Simulation summary

- RbSe3S (P-1): r²SCAN+rVV10 Bader volume averaged over Rb sites 28.4 Å3, Bader volume averaged over Se sites 33.0 Å3, Bader volume averaged over S sites 30.3 Å3
- Sc₄Bi₂SbSe (P2/m, monoclinic), 121Sb Mössbauer spectrum: r²SCAN+rVV10 δ(Sb) relative to InSb 1.52 mm/s, antimony nuclear quadrupole coupling e²Qq -0.30 mm/s, electric field gradient Vzz at Sb 0.69 ×10²¹ V/m², (Vxx − Vyy)/Vzz at the Sb site 0.71
- TiVCrMn intermetallic (P4mm, tetragonal): r2SCAN single-crystal elastic constant C11 197 GPa, single-crystal elastic constant C12 8.0 GPa, single-crystal elastic constant C13 40.8 GPa, single-crystal elastic constant C33 172 GPa, single-crystal elastic constant C44 58.0 GPa, single-crystal elastic constant C66 43.2 GPa
- SrPtAs (P63/mmc): r2SCAN electronic DOS at the Fermi energy 0.63 per eV per atom
- Ba₂PdSn₆ intermetallic (P3̄m1, trigonal): r2SCAN single-crystal elastic constant C11 50.8 GPa, single-crystal elastic constant C12 13.8 GPa, single-crystal elastic constant C13 27.1 GPa, single-crystal elastic constant C33 89.3 GPa, single-crystal elastic constant C44 25.1 GPa, single-crystal elastic constant C14 -0.5 GPa
- Cs₂H₃AsSeO₈ (P1̄, triclinic): r2SCAN As 4p orbital occupancy per atom 1.3, band center ε_4p − E_VBM of occupied As states -4.39 eV, Se 4p orbital occupancy per atom 1.4, band center ε_4p − E_VBM of occupied Se states -4.81 eV, O 2p orbital occupancy per atom 5.0, band center ε_2p − E_VBM of occupied O states -1.99 eV
- Sn₆As₂Te₃S (C2/m, monoclinic): r²SCAN+rVV10 sulfur 3p band centre (filled states only, Fermi level at zero) -3.58 eV
- Na2Ag2TiS4 (I-42m): r²SCAN+rVV10 effective mass of conduction electrons within the a–b plane 3.5 m_e, electron effective mass along c 8.6 m_e